| compound | system | method | remark | result |
|---|---|---|---|---|
| InGaZnO4 with an amorphous structure | H atom (of a hydroxyl; nearest O at 0.971 and 1.96 Å; its O has Ga at 2.02 Å (which has 5 O), Ga at 2.08 Å (4 O), Zn at 2.10 Å (5 O)) at an O vacancy holding two H (charge +2; as one H on metal and a hydroxyl; the missing O was bonded to 1 In and 2 Ga; nearest metals Ga at 1.9 Å, Ga at 2.1 Å, In at 2.3 Å, Zn at 2.9 Å and Zn at 3.1 Å) | LAK on r²SCAN geometries | such values missed their lab check, which had only other elements; a learned potential made the glass; includes a lasting rearrangement of the glass | ²H quadrupole coupling constant C_Q 0.276 MHz; electric field gradient asymmetry parameter 0.04 |
| dehydrated amorphous SiO2 surface exposing strained silicon atoms and bearing 1.4 free OH groups per square nanometer | C atom (in C7H5CoO2; bonded to H, 2 C and Co; one of 5 alike) of reacted CoCp(CO)2 (inserted into a surface Si-O bond), coverage 0.69 per nm² | r²SCAN+rVV10 | one small patch, and a learned potential made the glass; the surface is metastable, as it has a lower form; other products may be lower | bonded C–H distance 1.08 angstrom; min. C-C bond distance 1.41 angstrom; longest C-C bond distance 1.43 angstrom; bonded C–Co distance 2.09 angstrom; height above the topmost non-hydrogen atom of the adsorbate-free surface 1.4 angstrom |